DFT results

compound  method  remark  result
single adsorbed tantalum atom on (111)-oriented copper strained 3% in biaxial tension  RPBE  not checked against measurements  lowest hopping diffusion barrier 0.063 eV
a single Pb adatom on Pt(111)  RPBE  the same calculation in r2SCAN+rVV10 missed its lab check on barriers  lowest hopping diffusion barrier 0.118 eV
isolated W adatom on Ta(110) with 25% Au in the top layer  r2SCAN+rVV10  not checked against measurements; the added element's arrangement is assumed  lowest hopping diffusion barrier 1.510 eV; E_a (exchange mechanism, adatom with surface atom) 1.077 eV
individual Hf atom on the (211) surface of W  r2SCAN+rVV10  this method missed its lab check on barriers; the program warned about an electronic state; the slab's magnetism may be an artefact  lowest hopping diffusion barrier 0.607 eV; second-lowest directional hopping barrier for surface diffusion 2.920 eV; E_a (exchange mechanism, adatom with surface atom) 2.342 eV
individual Cl atom on the (100) surface of Pd  RPBE  the same calculation in r2SCAN+rVV10 missed its lab check on barriers; the slab's magnetism may be an artefact  lowest hopping diffusion barrier 0.064 eV
isolated Ru adatom on H-terminated Si(100)-(2×1) (one H per dimer atom)  DFT-PBEsol  the same calculation in r2SCAN+rVV10 missed its lab check on barriers; the search for paths was incomplete; a lower route may have been missed; the adatom is metastable, as it's lower once it enters or rearranges the surface; it may sink or react before it hops; it lies within the top layers, so is no ordinary adatom; assumes that the spin changes freely along the path; functionals disagree on its spin  lowest hopping diffusion barrier 1.497 eV